{"formula": "tetragonal Ir2RuTi", "sg": "P4/mmm", "xc": "GGA-PBEsol", "remark": "without LO-TO splitting", "highest Γ-point phonon frequency [1/cm]": 228}
{"formula": "tetragonal BiTaMg", "sg": "P4/nmm", "xc": "r²SCAN", "remark": "doubtful: the cell is unstable against strain in DFT", "single-crystal elastic constant C11 [GPa]": 85.23, "single-crystal elastic constant C12 [GPa]": 115.7, "single-crystal elastic constant C13 [GPa]": 46.48, "single-crystal elastic constant C33 [GPa]": 133.1, "single-crystal elastic constant C44 [GPa]": 23.72}